crystal & symmetry & case & method & remark & result \\
\hline
SnTi3S8 & C2/m, No. 12 & - & GFN1-xTB (tight binding) & doubtful: it relaxed to a cell whose proportions differ from the given one's by over 8%; without LO-TO splitting & top optical phonon 368 cm-1 \\
BiSb3Se6 & Cm, No. 8 & - & rVV10 & without LO-TO splitting & top optical phonon 189 cm-1 \\
ScPtAgIn & F-43m, No. 216 & - & MACE-MPA-0 (machine-learned potential) & - & bulk modulus 104 GPa \\
CdZn3Se4 & P-4m2, No. 115 & +0.75% biaxial strain in the (110) plane & HSE06 & without LO-TO splitting & top optical phonon 230 cm-1 \\
BaMnAs & P4/nmm, No. 129 & on the lattice of BaMnP & PBEsol & without LO-TO splitting & top optical phonon 320 cm-1 \\
CaHfN2 & P4/nmm & - & r2SCAN & without LO-TO splitting & top optical phonon 764 cm-1 \\
HfMnAu4 & P4/mmm, No. 123 & at 16 GPa & PBEsol & - & lowest optical phonon at the zone centre (negative if imaginary) 69.05 cm⁻¹ \\
CuNi2Co & P4/mmm, No. 123 & - & LDA & doubtful: it includes the strain energy of another functional's geometry & energy of mixing from Ni3Co and Cu3Co in the Pm-3m structure 36.55 meV/atom \\